First-principles data

formula & system & method & remark & mean H-N ICOHP (added H bonded to 1 N) [eV] & mean H-N bond order ICOBI (added H bonded to 1 N) \\
\hline
AlN(10-10), with one OH on each top Al and one H on each top N, after adsorbing 6.5 HCl per nm² & surface area of 0.93 nm² per cell & r²SCAN+rVV10 & a rebuilt layer, which a real surface needn't reach; from a provisional projection; the starting surface has a lower form & -8.47 & 0.80 \\
β-Si$_{3}$N$_{4}$(0001) bearing 6.0 NH$_{2}$ and 6.0 NH per nm², following the adsorption of 2.7 HF per nm² & surface area of 1.50 nm² per cell & r²SCAN+rVV10 & from a provisional projection & -8.78 & 0.86 \\